{"formula": "Pt2In3", "sg": "P-3m1", "case": "(11-20)-oriented surface", "xc": "DFT (PBE)", "surface energy γ [J/m^2]": 0.77}
{"formula": "Re4As6Se3", "sg": "R3m", "case": "(11-23)-oriented surface", "xc": "r2SCAN meta-GGA", "surface energy γ [J/m^2]": 1.02}
{"formula": "SmRh", "sg": "Pm-3m", "case": "(100) surface", "xc": "DFT (PBE)", "surface energy γ [J/m^2]": 1.35}
{"formula": "LiRuGa2", "sg": "Fm-3m", "case": "(110)-oriented surface", "xc": "r²SCAN+rVV10", "surface energy γ [J/m^2]": 1.30}
{"formula": "HgCr2O7", "sg": "C2", "case": "(110)-oriented surface, spin-restricted", "xc": "r²SCAN+rVV10", "remark": "may be polar", "surface energy γ [J/m^2]": 0.48}
{"formula": "LiTiPtAl", "sg": "F-43m", "case": "(110)-oriented surface", "xc": "r²SCAN+rVV10", "surface energy γ [J/m^2]": 2.26}
{"formula": "PtBe5", "sg": "F-43m", "case": "(211)-oriented surface", "xc": "r²SCAN+rVV10", "remark": "may be polar", "surface energy γ [J/m^2]": 2.61}
{"formula": "Cs2PdI2Cl4", "sg": "I4/mmm", "case": "(110)-oriented surface", "xc": "r²SCAN+rVV10", "surface energy γ [J/m^2]": 0.28}
{"formula": "LaNi2B2C", "sg": "I4/mmm", "case": "(112) surface, no spin", "xc": "r2SCAN meta-GGA", "surface energy γ [J/m^2]": 1.31}
{"formula": "BiSCl", "sg": "Pnma", "case": "(201)-oriented surface", "xc": "r²SCAN+rVV10", "surface energy γ [J/m^2]": 0.29}
{"formula": "B2 OsAl", "case": "(111)-oriented surface", "xc": "r2SCAN meta-GGA", "surface energy γ [J/m^2]": 2.69}
{"formula": "PbTi2SnO6", "sg": "P-1", "case": "(010)-oriented surface", "xc": "r²SCAN+rVV10", "surface energy γ [J/m^2]": 0.54}
{"formula": "CaBeSi", "sg": "P63/mmc", "case": "(10-10)-oriented surface", "xc": "r2SCAN meta-GGA", "surface energy γ [J/m^2]": 1.11}
{"formula": "delafossite AgScO2", "case": "(0001)-oriented surface", "xc": "r²SCAN+rVV10", "surface energy γ [J/m^2]": 1.59}
{"formula": "BaAuP", "sg": "P63/mmc", "case": "(10-12)-oriented surface", "xc": "r²SCAN+rVV10", "surface energy γ [J/m^2]": 0.76}
{"formula": "K2BiTaO6", "sg": "Fm-3m", "case": "(100)-oriented surface", "xc": "r²SCAN+rVV10", "remark": "may be polar", "surface energy γ [J/m^2]": 1.12}
{"formula": "SrNiSi3", "sg": "I4mm", "case": "(100)-oriented surface, spin-restricted", "xc": "r2SCAN meta-GGA", "surface energy γ [J/m^2]": 0.94}
{"formula": "half-Heusler ZrPdPb", "sg": "F-43m", "case": "(111) surface", "xc": "r²SCAN+rVV10", "surface energy γ [J/m^2]": 1.78}
{"formula": "NaTa3N5", "sg": "Cmcm", "case": "(001)-oriented surface", "xc": "DFT (PBE)", "surface energy γ [J/m^2]": 1.09}
{"formula": "BaAuSi", "sg": "P-6m2", "case": "(0001)-oriented surface", "xc": "DFT (PBE)", "surface energy γ [J/m^2]": 0.77}
{"formula": "PrNiSb", "sg": "P63/mmc", "case": "(10-13)-oriented surface, spin-restricted", "xc": "r2SCAN meta-GGA", "surface energy γ [J/m^2]": 1.14}
{"formula": "MgNi2Ga", "sg": "Fm-3m", "case": "(111) surface, no spin", "xc": "r2SCAN meta-GGA", "surface energy γ [J/m^2]": 1.60}
{"formula": "SrPdH", "sg": "Cmcm", "case": "(150)-oriented surface", "xc": "r2SCAN meta-GGA", "surface energy γ [J/m^2]": 0.64}
{"formula": "Ga4Si", "sg": "F-43m", "case": "(111)-oriented surface", "xc": "r²SCAN+rVV10", "remark": "may be polar", "surface energy γ [J/m^2]": 0.44}